[HSE06 on r2SCAN geometries] a-InGaZnO₄ at a low density of 4.75 g/cm³, O atom (bonded to 1 In and 3 Zn at 1.98 to 2.15 Å), quenched sample no. 7, free of defects (remark: such values missed their lab check; a learned potential made the glass; the sign means little, as η is near 1): C_Q (e²qQ/h) of ¹⁷O = -3.15 MHz
[r2SCAN with semicore states] amorphous In-Ga-Zn oxide (In:Ga:Zn = 2:2:1), O atom (bonded to 2 Ga and 2 Zn at 1.92 to 2.19 Å), defect-free, quenched sample 4 (remark: such values missed their lab check; a learned potential made the glass): C_Q (e²qQ/h) of ¹⁷O = -2.97 MHz
[r2SCAN] non-crystalline In–Ga–Zn oxide with [In]:[Ga]:[Zn] = 2:1:3, O atom (bonded to 1 In, 1 Ga and 1 Zn; 3.99 Å from the defect) at an O vacancy holding two H (charge 0; as two H on metals; the missing O was bonded to 1 In and 2 Zn; nearest metals Zn at 2.2 Å, In at 2.2 Å, Zn at 2.4 Å, In at 2.9 Å and Zn at 3.2 Å) (remark: such values missed their lab check; a learned potential made the glass): C_Q (e²qQ/h) of ¹⁷O = -2.51 MHz, asymmetry parameter η of the electric field gradient tensor = 0.63
[HSE06 on r2SCAN geometries] non-crystalline In–Ga–Zn oxide with [In]:[Ga]:[Zn] = 3:1:2, O atom (bonded to 1 In, 1 Ga and 2 Zn; 2.85 Å from the defect) at interstitial H (charge -1; as a hydroxyl; nearest metals Zn at 2.3 Å, Ga at 2.4 Å, Zn at 2.7 Å, In at 2.8 Å and Ga at 2.8 Å) (remark: such values missed their lab check; a learned potential made the glass; it may ionize in a larger cell; metals trap two of the electrons, and in HSE06 such forms are almost never as stable as charge +1; includes a lasting rearrangement of the glass): C_Q (e²qQ/h) of ¹⁷O = -2.19 MHz
[HSE06 on r2SCAN geometries] non-crystalline In–Ga–Zn oxide with [In]:[Ga]:[Zn] = 2:1:1, O atom (bonded to 1 In, 1 Ga and 1 Zn; 2.86 Å from the defect) at an O vacancy (charge 0; the missing O was bonded to 1 In, 1 Ga and 1 Zn; nearest metals Zn at 1.5 Å, Ga at 1.7 Å, In at 2.1 Å, Ga at 2.9 Å and Zn at 3.5 Å) (remark: such values missed their lab check; a learned potential made the glass): C_Q (e²qQ/h) of ¹⁷O = 4.77 MHz
[r2SCAN] amorphous In-Zn-O with In:Zn = 1:1, O atom (bonded to 2 In and 2 Zn at 1.94 to 2.24 Å), quenched sample no. 1, free of defects (remark: such values missed their lab check; a learned potential made the glass): C_Q (e²qQ/h) of ¹⁷O = 1.80 MHz, asymmetry parameter η of the electric field gradient tensor = 0.61
[HSE06 on r2SCAN geometries] non-crystalline In–Ga–Zn oxide with [In]:[Ga]:[Zn] = 5:1:3, O atom (bonded to 2 In and 2 Zn at 1.91 to 2.34 Å), quenched sample no. 4, free of defects (remark: such values missed their lab check; a learned potential made the glass): C_Q (e²qQ/h) of ¹⁷O = 4.20 MHz
[r2SCAN] non-crystalline In–Ga–Zn oxide with [In]:[Ga]:[Zn] = 1:3:6, O atom (neighbours Ga at 1.80 Å (which has 4 O), Zn at 1.93 Å (4 O), Zn at 1.99 Å (4 O); 3.05 Å from the defect) at interstitial H (charge -1; as H on metal; nearest metals Ga at 1.6 Å, Zn at 2.0 Å, Zn at 2.1 Å, Zn at 3.2 Å and Zn at 3.3 Å) (remark: such values missed their lab check; a learned potential made the glass; usually not the lowest form at this charge): C_Q (e²qQ/h) of ¹⁷O = 4.79 MHz, asymmetry parameter η of the electric field gradient tensor = 0.73
[r2SCAN] amorphous In₂O₃ (a-In₂O₃), O atom (bonded to 4 In; 3.79 Å from the defect) (the higher in coupling of 2 such) at an O vacancy holding two H (charge 0; as two H on metals; the missing O was bonded to 4 In; nearest metals In at 2.0 Å, In at 2.2 Å, In at 2.3 Å, In at 2.6 Å and In at 3.7 Å) (remark: such values missed their lab check; a learned potential made the glass; the sign means little, as η is near 1): C_Q (e²qQ/h) of ¹⁷O = 1.54 MHz, asymmetry parameter η of the electric field gradient tensor = 0.99
[LAK on r2SCAN geometries] amorphous In-Ga-Zn oxide (In:Ga:Zn = 3:2:1), O atom (bonded to 3 In and 1 Zn; 3.94 Å from the defect) at an O vacancy holding one H (charge +1; as H on metal; the missing O was bonded to 2 In and 2 Ga; nearest metals Ga at 2.1 Å, In at 2.2 Å, In at 2.2 Å, Ga at 2.4 Å and In at 3.5 Å) (remark: such values missed their lab check; a learned potential made the glass): C_Q (e²qQ/h) of ¹⁷O = 1.17 MHz
[r2SCAN] non-crystalline In–Ga–Zn oxide with [In]:[Ga]:[Zn] = 2:1:2, O atom (bonded to 3 In and 1 Zn; 3.77 Å from the defect) at interstitial H (charge -1; as a hydroxyl; nearest metals In at 2.6 Å, In at 2.6 Å, Zn at 2.7 Å, Zn at 2.8 Å and Zn at 3.0 Å) (remark: such values missed their lab check; a learned potential made the glass; it may ionize in a larger cell; metals trap two of the electrons, and in HSE06 such forms are almost never as stable as charge +1; includes a lasting rearrangement of the glass): C_Q (e²qQ/h) of ¹⁷O = -1.96 MHz, asymmetry parameter η of the electric field gradient tensor = 0.33
[HSE06 on r2SCAN geometries] non-crystalline In–Ga–Zn oxide with [In]:[Ga]:[Zn] = 2:3:1, O atom (bonded to 1 In, 1 Ga and 1 Zn; 3.43 Å from the defect) at interstitial H (charge -1; as a hydroxyl; nearest metals Ga at 2.5 Å, Ga at 2.6 Å, Ga at 2.6 Å, In at 2.9 Å and In at 2.9 Å) (remark: such values missed their lab check; a learned potential made the glass; it may ionize in a larger cell; metals trap two of the electrons, and in HSE06 such forms are almost never as stable as charge +1): C_Q (e²qQ/h) of ¹⁷O = 5.06 MHz
[r2SCAN] amorphous Ga2O3, O atom (bonded to 3 Ga; 2.42 Å from the defect) at interstitial H (charge +1; as a hydroxyl; nearest metals Ga at 2.5 Å, Ga at 2.6 Å, Ga at 2.9 Å, Ga at 3.0 Å and Ga at 3.3 Å) (remark: such values missed their lab check; a learned potential made the glass): C_Q (e²qQ/h) of ¹⁷O = 5.27 MHz, asymmetry parameter η of the electric field gradient tensor = 0.48
[LAK on r2SCAN geometries] amorphous In-Zn-O with In:Zn = 1:3, O atom (bonded to 2 In and 2 Zn; 3.14 Å from the defect) at an O vacancy holding one H (charge -1; as H on metal; the missing O was bonded to 1 In and 3 Zn; nearest metals Zn at 1.9 Å, Zn at 2.0 Å, Zn at 2.1 Å, In at 2.1 Å and Zn at 3.0 Å) (remark: such values missed their lab check; a learned potential made the glass; it may ionize in a larger cell; metals trap two of the electrons, and in HSE06 such forms are almost never as stable as charge +1; the sign means little, as η is near 1): C_Q (e²qQ/h) of ¹⁷O = -3.45 MHz
[r2SCAN with semicore states] non-crystalline In–Ga–Zn oxide with [In]:[Ga]:[Zn] = 4:1:1, O atom (bonded to 3 In at 2.07 to 2.10 Å), quenched sample no. 1, free of defects (remark: such values missed their lab check; a learned potential made the glass): C_Q (e²qQ/h) of ¹⁷O = 5.44 MHz
[HSE06 on r2SCAN geometries] amorphous In-Ga-Zn oxide (In:Ga:Zn = 5:1:6), O atom (bonded to 2 In and 2 Zn; 3.61 Å from the defect) at interstitial H (charge +1; as a hydroxyl; nearest metals Zn at 2.2 Å, Zn at 2.5 Å, In at 2.6 Å, In at 2.7 Å and Ga at 2.9 Å) (remark: such values missed their lab check; a learned potential made the glass): C_Q (e²qQ/h) of ¹⁷O = 2.24 MHz